Crystal; Case; Method; Remark; Result
low-density non-crystalline InGaZnO4 (mass density 5.24 g/cm³); O atom (bonded to 2 In and 1 Ga at 1.82 to 2.12 Å), quenched structure 4, no defects; HSE06 on r2SCAN geometries; "such values missed their lab check; a learned potential made the glass"; ¹⁷O QCC (C_Q) 5.95 MHz
In-Ga-Zn oxide (amorphous, 4:2:3 metal atomic ratio); "O atom (bonded to 1 In and 2 Ga; 3.44 Å from the defect) at interstitial H (charge -1; as a hydroxyl; nearest metals Zn at 2.5 Å, In at 2.7 Å, In at 2.7 Å, In at 2.9 Å and Ga at 3.1 Å)"; r²SCAN; "such values missed their lab check; a learned potential made the glass; it may ionize in a larger cell; metals trap two of the electrons, and in HSE06 such forms are almost never as stable as charge +1"; "¹⁷O QCC (C_Q) 5.04 MHz; quadrupolar asymmetry parameter ηQ 0.52"
In2O3 in the amorphous state; O atom (bonded to 4 In at 2.13 to 2.28 Å), quenched structure 2, no defects; HSE06 on r2SCAN geometries; "such values missed their lab check; a learned potential made the glass"; ¹⁷O QCC (C_Q) -1.49 MHz